| compound | case | functional | E − E(Imm2) [meV atom⁻¹] |
|---|---|---|---|
| sulvanite-type copper vanadium selenide | relaxed from Cmm2 | MACE-MPA-0 (machine-learned potential) | -137.0 |